DFT results

1. HfO2(-111) (monoclinic, fluorinated surface, 18.3 F/nm²), ligand transfer F* + Zn(CH3)2 → CH3* + ZnF(CH3), which hands CH3 to a top Hf atom (originally bonded to 5 F and 3 O), 1.31 nm² cell: r2SCAN+rVV10 (remark: the starting site has a lower form; the surface is metastable, as it has a lower form) r(C-Hf) at the TS, bond formed 2.42 Å, r(Zn-F) at the TS, bond formed 2.01 Å, interatomic Zn-C distance in the activated complex (bond cleaved by the reaction) 2.18 Å, interatomic F-Hf distance in the activated complex (bond cleaved by the reaction) 2.02 Å, minimum possible magnitude of the TS imaginary frequency 44 cm⁻¹